Calculated properties

SiH2Cl2 adsorbate on dimerized Si0.5Ge0.5(100), 2×1 reconstruction, every dimer atom carrying exactly one H, molecular adsorbate, areal density 0.82 nm⁻²; rev-vdW-DF2//r²SCAN+rVV10 (remark: not checked against measurements; one random arrangement of the alloy); adsorption energy (negative if bound) -0.30 eV
4-hydroxypent-3-en-2-one (acetylacetone enol) adsorbed on the bare RuAl (110) facet, molecular adsorbate, areal density 1.00 nm⁻²; r²SCAN+rVV10 (remark: this method missed its lab check); adsorption energy (negative if bound) -1.89 eV
3-hexyne adsorbed on amorphous SiO2 with 2.1 OSiMe3 and 2.1 OH per nm², molecular adsorbate, areal density 0.69 nm⁻²; RPBE-D3//r²SCAN+rVV10 (remark: not checked against measurements; distant slab atoms move, so it may depend on the cell's size; one small patch, and a learned potential made the glass; the surface is metastable, as it has a lower form; at best metastable, as a reacted form is lower in r2SCAN+rVV10); adsorption energy (negative if bound) -0.58 eV
tricarbonyl(2,3-dimethylbutadiene)ruthenium adsorbed on 4H-SiC(0001), with one OH on each top Si atom, molecular adsorbate, areal density 1.02 nm⁻²; RPBE-D3//r²SCAN+rVV10 (remark: not checked against measurements; an idealized termination); adsorption energy (negative if bound) -0.56 eV